Simulation summary

Task: estimate the transition-state theory on ωB97M-V//r²SCAN+rVV10 result for the reaction [C2H5O]* + Hf(NEtMe)4 → NEtMe* + [C2H5O]Hf(NEtMe)3 (Hf(NEtMe)4 = tetrakis(ethylmethylamido)hafnium) at a full inhibitor layer of ethanol (bound by EtOH + OH* → C2H5O* + H2O; 5.9 per nm²), less one molecule per cell, on a-HfO2 slab with 6.7 surface OH per nm² (10 Pa gas pressure, 1.19 nm² cell) (remark: not checked against measurements; crowded by its periodic images; from a constrained structure, not a true saddle; one patch of a glass that a learned potential made; with estimated vibrations).
Answer: Arrhenius activation energy referenced to the adsorbed state at 250 °C 1.94 eV and log10 of the surface reaction rate constant relative to the adsorbed state, k in s⁻¹, T = 250 °C -6.7

Q: What does transition-state theory on r²SCAN+rVV10 give for the reaction [C4H9S]* + Hf(NMe2)4 → NMe2* + [C4H9S]Hf(NMe2)3 (Hf(NMe2)4 = tetrakis(dimethylamido)hafnium) at a full inhibitor layer of butanethiol (bound by BuSH → C4H9S* + ½ H2; 7.0 per nm²), less one molecule per cell, on clean (111) surface of rhodium (10 Pa gas pressure, 0.99 nm² cell) (remark: not checked against measurements; a surface atom is drawn up, over an unknown barrier; an inhibitor lifts off the surface, over an unknown barrier; from a constrained structure, not a true saddle; r2SCAN+rVV10's magnetism here may be an artefact; the reference layer relaxed to a lower form; with estimated vibrations)?
A: The Arrhenius activation energy referenced to the adsorbed state at 250 °C is 3.69 eV, the log10 of the attempt frequency for reaction from the adsorbed state in s⁻¹ at 250 °C is 8.5, the log10 of the surface reaction rate constant relative to the adsorbed state, k in s⁻¹, T = 250 °C is -27.1 and the log10 of the fraction of impinging molecules that react at 250 °C is -41.1.

Task: estimate the transition-state theory on optB88-vdW//r²SCAN+rVV10 result for the reaction Ru(EtCp)2 → C14H17Ru* + H* (by C-H scission; Ru(EtCp)2 = bis(ethylcyclopentadienyl)ruthenium) at a full inhibitor layer of (dimethylamino)trimethylsilane (bound by SiMe3(NMe2) → SiC5H14N* + ½ H2; 1.9 per nm²), less one molecule per cell, on clean (110) surface of copper (10 Pa gas pressure, 1.08 nm² cell) (remark: not checked against measurements; with estimated vibrations).
Answer: Arrhenius activation energy referenced to the adsorbed state at 250 °C 1.25 eV, log10 of the surface reaction rate constant relative to the adsorbed state, k in s⁻¹, T = 250 °C 1.0, log10 kr (reverse reaction, kr in s⁻¹) at 250 °C 3.6 and log10 of the fraction of impinging molecules that react at 250 °C -2.7

Q: What does transition-state theory on r²SCAN+rVV10 give for the reaction HfCl4 → HfCl3* + Cl* at a full inhibitor layer of pyridine (bound by pyridine → C5H4N* + ½ H2; 4.2 per nm²) on bare Pt(111) (1.67 nm² cell, gas at 10 Pa) (remark: not checked against measurements; the inhibitors move aside, over an unknown barrier; with estimated vibrations)?
A: The Arrhenius activation energy referenced to the adsorbed state at 250 °C is 1.57 eV, the log10 of the attempt frequency for reaction from the adsorbed state in s⁻¹ at 250 °C is 13.1, the log10 of the surface reaction rate constant relative to the adsorbed state, k in s⁻¹, T = 250 °C is -2.0, the log10 kr (reverse reaction, kr in s⁻¹) at 250 °C is 12.1 and the log10 of the one-way (forward) rate per site in s⁻¹ at 250 °C, with no reverse reaction is -9.9.

Q: What does transition-state theory on r²SCAN+rVV10 give for the reaction [C4H9S]* + ZnEt2 → Et* + [C4H9S]ZnEt (ZnEt2 = diethylzinc) at a full inhibitor layer of butanethiol (bound by BuSH → C4H9S* + ½ H2; 5.6 per nm²), less one molecule per cell, on clean TiN(100) surface (10 Pa gas pressure, 1.78 nm² cell) (remark: not checked against measurements; the reference layer relaxed to a lower form; with estimated vibrations)?
A: The Arrhenius activation energy referenced to the adsorbed state at 250 °C is 0.74 eV, the log10 of the attempt frequency for reaction from the adsorbed state in s⁻¹ at 250 °C is 13.3, the log10 of the surface reaction rate constant relative to the adsorbed state, k in s⁻¹, T = 250 °C is 6.2, the log10 kr (reverse reaction, kr in s⁻¹) at 250 °C is 11.2, the activation energy from the local Arrhenius slope for gaseous product desorption at 250 °C is 0.89 eV and the log10 of the product desorption prefactor in s⁻¹ (250 °C) is 17.4.

Q: What does transition-state theory on HSE06-D3(BJ)//r²SCAN+rVV10 give for the reaction [C4H9S]* + Ru(EtCp)2 → EtCp* + [C4H9S]Ru(EtCp) (Ru(EtCp)2 = bis(ethylcyclopentadienyl)ruthenium) at a full inhibitor layer of butanethiol (bound by BuSH + OH* → C4H9S* + H2O; 5.8 per nm²) on hydroxyl-covered hexagonal La2O3(0001) (OH coverage 10.0 nm⁻²) (10 Pa gas pressure, 1.20 nm² cell) (remark: not checked against measurements; crowded by its periodic images; from a constrained structure, not a true saddle; the slab has a lower form; the surface has many forms, and lower ones may exist; with estimated vibrations)?
A: The Arrhenius activation energy referenced to the adsorbed state at 250 °C is 10.82 eV and the log10 of the surface reaction rate constant relative to the adsorbed state, k in s⁻¹, T = 250 °C is -91.5.

Q: What does transition-state theory on rev-vdW-DF2//r²SCAN+rVV10 give for the reaction Ru(EtCp)(dmpd) → C14H19Ru* + H* (by C-H scission; Ru(EtCp)(dmpd) = (2,4-dimethylpentadienyl)(ethylcyclopentadienyl)ruthenium) on bare Mo(110) (1.12 nm² cell, gas at 10 Pa) (remark: this method missed its lab check on sticking probabilities; a lower path may exist; crowded by its periodic images; the adsorbed molecule has a nearly broken bond)?
A: The Arrhenius activation energy referenced to the adsorbed state at 250 °C is 0.61 eV and the log10 of the surface reaction rate constant relative to the adsorbed state, k in s⁻¹, T = 250 °C is 6.9.

Task: estimate the transition-state theory on rev-vdW-DF2//r²SCAN+rVV10 result for the reaction O-[C3H9Si]* + HfCl4 → O-HfCl3* + [C3H9Si]Cl at a full inhibitor layer of (dimethylamino)trimethylsilane (bound by SiMe3(NMe2) + H* → SiC3H9* + C2H7N; 2.8 per nm²) on OH-covered wurtzite CoO(0001) (5.7 bridging OH/nm²) as a model for the native oxide on Co (10 Pa gas pressure, 1.40 nm² cell) (remark: not checked against measurements; this method nearly closes the oxide's gap; with estimated vibrations).
Answer: Arrhenius activation energy referenced to the adsorbed state at 250 °C 1.30 eV, log10 of the surface reaction rate constant relative to the adsorbed state, k in s⁻¹, T = 250 °C -2.5 and log10 of the fraction of impinging molecules that react at 250 °C -17.3

Task: estimate the transition-state theory on optB88-vdW//r²SCAN+rVV10 result for the reaction [C6H5N]H* + Zr(NMe2)4 → [C6H5N]Zr(NMe2)3* + HNMe2 (Zr(NMe2)4 = tetrakis(dimethylamido)zirconium) at a full inhibitor layer of aniline (bound by aniline → C6H6N* + ½ H2; 2.7 per nm²) on clean (110) surface of tungsten (10 Pa gas pressure, 1.48 nm² cell) (remark: not checked against measurements; with estimated vibrations).
Answer: Arrhenius activation energy referenced to the adsorbed state at 250 °C 0.84 eV, log10 of the surface reaction rate constant relative to the adsorbed state, k in s⁻¹, T = 250 °C -0.1, log10 kr (reverse reaction, kr in s⁻¹) at 250 °C 3.6 and log10 of the fraction of impinging molecules that react at 250 °C -8.9

Q: What does transition-state theory on HSE06-D3(BJ)//r²SCAN+rVV10 give for the reaction Ru(PhEt)(Et-chd) → Ru(PhEt)* + Et-chd (with further changes of bonds; Ru(PhEt)(Et-chd) = (1-ethyl-1,4-cyclohexadiene)(ethylbenzene)ruthenium) on α-cristobalite SiO2(101) with 4.9 Q³ silanols per nm² (10 Pa gas pressure, 1.63 nm² cell) (remark: r2SCAN+rVV10 missed its lab check on sticking probabilities; a lower path may exist; other bonds change too; the saddle covers only part of the step; the saddle may be that of another motion; with estimated vibrations)?
A: The Arrhenius activation energy referenced to the adsorbed state at 250 °C is 2.00 eV, the log10 of the surface reaction rate constant relative to the adsorbed state, k in s⁻¹, T = 250 °C is -6.6, the log10 kr (reverse reaction, kr in s⁻¹) at 250 °C is 6.5 and the log10 of the fraction of impinging molecules that react at 250 °C is -16.2.

Q: What does transition-state theory on r²SCAN+rVV10 give for the reaction Ru(EtCp)(dmpd) → C14H19Ru* + H* (by C-H scission; Ru(EtCp)(dmpd) = (2,4-dimethylpentadienyl)(ethylcyclopentadienyl)ruthenium) at a full inhibitor layer of ethanol (bound by EtOH → C2H5O* + ½ H2; 5.7 per nm²) on clean (0001) surface of ruthenium (10 Pa gas pressure, 1.57 nm² cell) (remark: not checked against measurements; an unconfirmed saddle; the inhibitors move aside, over an unknown barrier; with estimated vibrations)?
A: The Arrhenius activation energy referenced to the adsorbed state at 250 °C is 1.46 eV, the log10 of the attempt frequency for reaction from the adsorbed state in s⁻¹ at 250 °C is 14.0, the log10 of the surface reaction rate constant relative to the adsorbed state, k in s⁻¹, T = 250 °C is -0.1, the log10 kr (reverse reaction, kr in s⁻¹) at 250 °C is 8.6 and the log10 of the fraction of impinging molecules that react at 250 °C is -14.2.

Task: estimate the transition-state theory on rev-vdW-DF2//r²SCAN+rVV10 result for the reaction C5H7O2* + H2O → Hacac + OH* at a full inhibitor layer of acetylacetone (enol) (bound by Hacac + OH* → C5H7O2* + H2O; 3.6 per nm²) on a-Al2O3 slab with 7.2 surface OH per nm² (10 Pa gas pressure, 1.11 nm² cell) (remark: r2SCAN+rVV10 missed its lab check on layers' densities and losses; one patch of a glass that a learned potential made; the slab has a lower form; the top comes before the co-reactant splits).
Answer: Arrhenius activation energy referenced to the adsorbed state at 250 °C 1.33 eV, log10 of the surface reaction rate constant relative to the adsorbed state, k in s⁻¹, T = 250 °C 0.6, log10 kr (reverse reaction, kr in s⁻¹) at 250 °C 12.2 and log10 of the fraction of impinging molecules that react at 250 °C -8.9

Q: What does transition-state theory on optB88-vdW//r²SCAN+rVV10 give for the reaction Hf(NEtMe)4 → C12H31HfN4* + H* (by C-H scission; Hf(NEtMe)4 = tetrakis(ethylmethylamido)hafnium) on clean NiAl(110) surface (10 Pa gas pressure, 0.92 nm² cell) (remark: r2SCAN+rVV10 missed its lab check on sticking probabilities; crowded by its periodic images; with estimated vibrations)?
A: The Arrhenius activation energy referenced to the adsorbed state at 250 °C is 0.78 eV, the log10 of the surface reaction rate constant relative to the adsorbed state, k in s⁻¹, T = 250 °C is 5.9, the log10 kr (reverse reaction, kr in s⁻¹) at 250 °C is 10.5 and the log10 of the fraction of impinging molecules that react at 250 °C is 0.0.

Q: What does transition-state theory on rev-vdW-DF2//r²SCAN+rVV10 give for the reaction Mo(CO)3(cht·H)* + H2 → MoH(CO)3* + cht·H2 on amorphous WO3 with 4.1 OH per nm² (a model of tungsten's native oxide), carrying the product of O-H* + Mo(cht)(CO)3 → O-Mo(CO)3(cht·H)* (10 Pa gas pressure, 1.46 nm² cell) (remark: not checked against measurements; a higher saddle may lie on the way; one patch of a glass that a learned potential made; the precursor's own reaction is doubtful)?
A: The Arrhenius activation energy referenced to the adsorbed state at 250 °C is 1.18 eV, the log10 of the surface reaction rate constant relative to the adsorbed state, k in s⁻¹, T = 250 °C is -1.5 and the log10 of the fraction of impinging molecules that react at 250 °C is -13.8.

Task: estimate the transition-state theory on optB88-vdW//r²SCAN+rVV10 result for the reaction SiMe3(NMe2) → C5H14NSi* + H* (by C-H scission, on the surface's metal atoms; SiMe3(NMe2) = (dimethylamino)trimethylsilane) on bare cubic TaN(100), distorted (10 Pa gas pressure, 1.54 nm² cell) (remark: r2SCAN+rVV10 missed its lab check on sticking probabilities; a structure isn't fully relaxed; its electronic state is in doubt; the ideal slab's distortion is peculiar to this cell).
Answer: Arrhenius activation energy referenced to the adsorbed state at 250 °C 0.62 eV, log10 of the surface reaction rate constant relative to the adsorbed state, k in s⁻¹, T = 250 °C 6.5, log10 kr (reverse reaction, kr in s⁻¹) at 250 °C -4.9 and log10 of the fraction of impinging molecules that react at 250 °C -2.5

Task: estimate the transition-state theory on HSE06-D3(BJ)//r²SCAN+rVV10 result for the reaction O-H* + Ru(EtCp)2 → O-Ru(EtCp)* + EtCpH (Ru(EtCp)2 = bis(ethylcyclopentadienyl)ruthenium) at a full inhibitor layer of (dimethylamino)trimethylsilane (bound by SiMe3(NMe2) + H* → SiC3H9* + C2H7N; 2.8 per nm²) on hydroxylated wurtzite ZnO(0001), with 5.6 bridging OH per nm² (1.44 nm² cell, gas at 10 Pa) (remark: not checked against measurements; from a constrained structure, not a true saddle; the polar slab has an unscreened field; with estimated vibrations).
Answer: Arrhenius activation energy referenced to the adsorbed state at 250 °C 4.99 eV, log10 of the surface reaction rate constant relative to the adsorbed state, k in s⁻¹, T = 250 °C -35.1 and log10 of the fraction of impinging molecules that react at 250 °C -49.2

Task: estimate the transition-state theory on ωB97M-V//r²SCAN+rVV10 result for the reaction O-H* + Hf(NMe2)4 → O-Hf(NMe2)3* + HNMe2 (Hf(NMe2)4 = tetrakis(dimethylamido)hafnium) at a full inhibitor layer of (dimethylamino)trimethylsilane (bound by SiMe3(NMe2) + H* → SiC3H9* + C2H7N; 3.3 per nm²), less one molecule per cell, on Si0.5Ge0.5(100) carrying OH on the Si and H on the Ge of each dimer, alternately on either side of the row (10 Pa gas pressure, 1.22 nm² cell) (remark: not checked against measurements; from a constrained structure, not a true saddle; one random arrangement of the alloy; with estimated vibrations).
Answer: Arrhenius activation energy referenced to the adsorbed state at 250 °C 0.27 eV, log10 of the surface reaction rate constant relative to the adsorbed state, k in s⁻¹, T = 250 °C 6.2, log10 kr (reverse reaction, kr in s⁻¹) at 250 °C 3.5 and log10 of the fraction of impinging molecules that react at 250 °C -4.7

Q: What does transition-state theory on optB88-vdW//r²SCAN+rVV10 give for the reaction [C4H9O3P]H* + Hf(NMe2)4 → [C4H9O3P]Hf(NMe2)3* + HNMe2 (Hf(NMe2)4 = tetrakis(dimethylamido)hafnium) at a full inhibitor layer of butylphosphonic acid (bound by BuPO3H2 → PC4H10O3* + H*; 3.8 per nm²), less one molecule per cell, on clean C54-TiSi2(001) surface (10 Pa gas pressure, 1.57 nm² cell) (remark: not checked against measurements; from a constrained structure, not a true saddle; the slab has a lower form; the true top may be higher; with estimated vibrations)?
A: The Arrhenius activation energy referenced to the adsorbed state at 250 °C is 0.20 eV, the log10 of the surface reaction rate constant relative to the adsorbed state, k in s⁻¹, T = 250 °C is 6.1 and the log10 of the fraction of impinging molecules that react at 250 °C is -3.0.

Q: What does transition-state theory on ωB97M-V//r²SCAN+rVV10 give for the reaction Si-H* + Mo(NtBu)2(NMe2)2 → Si-Mo(NtBu)2(NMe2)* + HNMe2 (Mo(NtBu)2(NMe2)2 = bis(tert-butylimido)bis(dimethylamido)molybdenum) on Si(100)-2×1:H, with a single H on every dimer atom (10 Pa gas pressure, 2.36 nm² cell) (remark: r2SCAN+rVV10 missed its lab check on sticking probabilities; a higher saddle may lie on the way)?
A: The Arrhenius activation energy referenced to the adsorbed state at 250 °C is 0.81 eV, the log10 of the surface reaction rate constant relative to the adsorbed state, k in s⁻¹, T = 250 °C is 5.5 and the log10 of the fraction of impinging molecules that react at 250 °C is -7.0.

Task: estimate the transition-state theory on optB88-vdW//r²SCAN+rVV10 result for the reaction O-H* + TiCl4 → O-TiCl3* + HCl at a full inhibitor layer of (dimethylamino)trimethylsilane (bound by SiMe3(NMe2) + H* → SiC3H9* + C2H7N; 3.4 per nm²), less one molecule per cell, on a-TiO2 slab with 4.1 surface OH per nm² (10 Pa gas pressure, 1.46 nm² cell) (remark: not checked against measurements; one patch of a glass that a learned potential made; with estimated vibrations).
Answer: Arrhenius activation energy referenced to the adsorbed state at 250 °C 0.67 eV, log10 of the surface reaction rate constant relative to the adsorbed state, k in s⁻¹, T = 250 °C 6.6, log10 kr (reverse reaction, kr in s⁻¹) at 250 °C 6.9, log10(k_des/s⁻¹) of the gaseous product at 250 °C 12.7 and log10 of the fraction of impinging molecules that react at 250 °C -2.4

Task: estimate the transition-state theory on ωB97M-V//r²SCAN+rVV10 result for the reaction O-H* + Hf(NMe2)4 → O-Hf(NMe2)3* + HNMe2 (Hf(NMe2)4 = tetrakis(dimethylamido)hafnium) at a full inhibitor layer of (dimethylamino)trimethylsilane (bound by SiMe3(NMe2) + H* → SiC3H9* + C2H7N; 2.5 per nm²), less one molecule per cell, on a-Si2N2O surface with 1.7 NH2 nm⁻², 3.4 OH nm⁻² and 3.4 NH nm⁻² (10 Pa gas pressure, 1.18 nm² cell) (remark: not checked against measurements; its edge-sharing tetrahedra may be unusually reactive; one patch of a glass that a learned potential made; the slab has a lower form; with estimated vibrations).
Answer: Arrhenius activation energy referenced to the adsorbed state at 250 °C 0.43 eV, log10 of the surface reaction rate constant relative to the adsorbed state, k in s⁻¹, T = 250 °C 4.4, log10 kr (reverse reaction, kr in s⁻¹) at 250 °C 4.6 and log10 of the fraction of impinging molecules that react at 250 °C -6.8

Q: What does transition-state theory on ωB97M-V//r²SCAN+rVV10 give for the reaction [C2H5O]* + Ru(tmm)(CO)3 → [C2H5O]Ru(tmm)(CO)2* + CO (Ru(tmm)(CO)3 = tricarbonyl(trimethylenemethane)ruthenium) at a full inhibitor layer of ethanol (bound by EtOH + OH* → C2H5O* + H2O; 4.5 per nm²) on hydroxylated m-ZrO2(-111) surface (4.5 bridging OH/nm²) (10 Pa gas pressure, 1.33 nm² cell) (remark: not checked against measurements; an unconfirmed saddle; with estimated vibrations)?
A: The Arrhenius activation energy referenced to the adsorbed state at 250 °C is 2.23 eV, the log10 of the surface reaction rate constant relative to the adsorbed state, k in s⁻¹, T = 250 °C is -8.4, the log10 kr (reverse reaction, kr in s⁻¹) at 250 °C is 7.7 and the log10 of the fraction of impinging molecules that react at 250 °C is -20.7.

Q: What does transition-state theory on HSE06-D3(BJ)//r²SCAN+rVV10 give for the reaction Co(C5H5)* + H2 → CoH* + CpH on amorphous Si3N4 with 4.3 NH2 and 4.3 NH per nm², carrying the product of N-H* + CoCp2 → N-Co(C5H5)* + CpH (10 Pa gas pressure, 1.16 nm² cell) (remark: not checked against measurements; a bond of the adsorbed molecule is much longer than in the gas; includes a rearrangement of the surface; its edge-sharing tetrahedra may be unusually reactive; one patch of a glass that a learned potential made; the precursor's own reaction is doubtful; the reference surface relaxed to a lower form; the slab has a lower form)?
A: The Arrhenius activation energy referenced to the adsorbed state at 250 °C is 0.87 eV and the log10 of the surface reaction rate constant relative to the adsorbed state, k in s⁻¹, T = 250 °C is 4.9.

Task: estimate the transition-state theory on rev-vdW-DF2//r²SCAN+rVV10 result for the reaction Ru(tmm)(CO)3 → C7H5O3Ru* + H* (by C-H scission; Ru(tmm)(CO)3 = tricarbonyl(trimethylenemethane)ruthenium) on Co(0001) slab carrying a complete H adlayer in the fcc hollows (10 Pa gas pressure, 0.84 nm² cell) (remark: this method missed its lab check on sticking probabilities; another reaction may be faster; with estimated vibrations).
Answer: Arrhenius activation energy referenced to the adsorbed state at 250 °C 2.20 eV, log10 of the surface reaction rate constant relative to the adsorbed state, k in s⁻¹, T = 250 °C -10.1, log10 kr (reverse reaction, kr in s⁻¹) at 250 °C 8.9 and log10 of the fraction of impinging molecules that react at 250 °C -23.9